Calculated properties

When technetium incorporated on the indium sublattice in bixbyite indium oxide [Ia-3] (charge +1, spin 3/2, on the In site with 6 O at a mean 2.18 Å, about S6 symmetry, nucleus: In with 6 O at 2.12 to 2.22 Å, 3.84 Å from the atom with the most spin, mean of 6 alike) is calculated with DD-PBE0 on HSE06 geometries (remark: the isotropic part lacks core polarization), the isotropic part of the ¹¹⁵In hyperfine interaction is 15.0 MHz and the b(¹¹⁵In) (A∥ = a + 2b) is 0.71 MHz.